Computed values

r²SCAN+rVV10 gives rock salt Al0.67Sc0.33N with P on 2.08% of the anion sites (stress-free, one quasi-random Al32Sc16PN47 cell) an ECN of P of 5.7 and a mean bond length around P of 2.313 Å.